Simulation summary

We ran r2SCAN+rVV10 on SrCaGe(001) [Pnma] grown on SiO2(10-10) [P3221] and found that its smallest cross-interface atomic separation is 2.24 Å.
We ran r²SCAN on CrNiPt2 (I4/mmm) and found that its Ni NQCC (absolute value) is 3.44 MHz, its highest-frequency Ni NQR line is 1.73 MHz, its Pt-site V_zz is 7.75 ×10²¹ V/m² and its platinum electric field gradient (EFG) asymmetry parameter is 0.23.
When MgPd6Pt (Fm-3m) is calculated with r²SCAN, the lowest volume plasmon energy E_p is 23.83 eV.
When RbCuI2Br6 (P-1) is calculated with r2SCAN+rVV10 shifted to the HSE06 gap, the α_direct at λ = 589 nm is 15 per μm.
When electron carriers in ZrP2S6 (P42/m) is calculated with HSE06+SOC, the maximum PF/τ at 300 K with a Seebeck coefficient of at least 100 μV/K in magnitude is 3.5 ×10¹⁰ W/(m K² s).
We ran r2SCAN+rVV10 on CuS(0001) [P63/mmc] grown on CrB(111) [Cmcm] and found that its work of separation is 1.65 J/m^2, its smallest cross-interface atomic separation is 2.03 Å and its contact potential difference Φ(CuS) − Φ(CrB) is 0.54 eV.
We ran r²SCAN on the 197Au Mössbauer spectrum of AuInGeSe3 (Cmcm) and found that its ΔE_Q(Au) is -3.94 mm/s, its Au-site V_zz is -37.0 ×10²¹ V/m² and its gold electric field gradient (EFG) asymmetry parameter is 0.14.
We ran r²SCAN on Sr8Ag2Au (C2/m) and found that its Au-site V_zz is 5.71 ×10²¹ V/m², its gold electric field gradient (EFG) asymmetry parameter is 0.61, its Au NQCC (absolute value) is 75.5 MHz and its highest-frequency Au NQR line is 40.0 MHz.